formula; space group; method; result
Rb2LiAsO4; Cmc2_1; DFT-r2SCAN; "average net Bader charge per Rb atom 0.87 e; average net Bader charge per Li atom 0.89 e; average net Bader charge per As atom 2.75 e; average net Bader charge per O atom -1.35 e"
RbCr3Se3; P6_3/m; DFT-r2SCAN; "average net Bader charge per Rb atom 0.83 e; average net Bader charge per Cr atom 0.82 e; average net Bader charge per Se atom -1.09 e"
TaMo4Se10; P1; r2SCAN+rVV10; "average net Bader charge per Ta atom 1.65 e; average net Bader charge per Mo atom 1.06 e; average net Bader charge per Se atom -0.59 e"
BiSiTe3; P-31m; r2SCAN+rVV10; "average net Bader charge per Bi atom 0.80 e; average net Bader charge per Si atom 0.71 e; average net Bader charge per Te atom -0.50 e"
Ta2Nb4Si5; Ibam; DFT-r2SCAN; "average net Bader charge per Ta atom 0.76 e; average net Bader charge per Nb atom 0.89 e; average net Bader charge per Si atom -1.02 e"
Ba2Ag3BiSb4; P-4m2; r2SCAN+rVV10; "average net Bader charge per Ba atom 1.34 e; average net Bader charge per Ag atom -0.21 e; average net Bader charge per Bi atom 0.08 e; average net Bader charge per Sb atom -0.53 e"
C5H4AgN5O4; P2_1/c; r2SCAN+rVV10; "average net Bader charge per Ag atom 0.67 e; average net Bader charge per C atom 0.90 e; average net Bader charge per O atom -0.74 e; average net Bader charge per N atom -0.68 e; average net Bader charge per H atom 0.29 e"
Mn3ReO6; P1; r2SCAN+U; "average net Bader charge per Mn atom 1.57 e; average net Bader charge per Re atom 2.78 e; average net Bader charge per O atom -1.25 e"
Hf6GeSb2; P-62m; DFT-r2SCAN; "average net Bader charge per Hf atom 0.96 e; average net Bader charge per Ge atom -2.05 e; average net Bader charge per Sb atom -1.87 e"
ordered CdTe0.25Se0.25S0.5; I-42m; r2SCAN+rVV10; "average net Bader charge per Cd atom 0.82 e; average net Bader charge per Te atom -0.61 e; average net Bader charge per Se atom -0.82 e; average net Bader charge per S atom -0.93 e"
KAg(NO3)4; P2_1/c; DFT-r2SCAN; "average net Bader charge per K atom 0.91 e; average net Bader charge per Ag atom 1.26 e; average net Bader charge per N atom 0.90 e; average net Bader charge per O atom -0.48 e"
HfNb2Pd5Pt4; I4/mmm; DFT-r2SCAN; "average net Bader charge per Hf atom 1.95 e; average net Bader charge per Nb atom 1.59 e; average net Bader charge per Pd atom -0.44 e; average net Bader charge per Pt atom -0.74 e"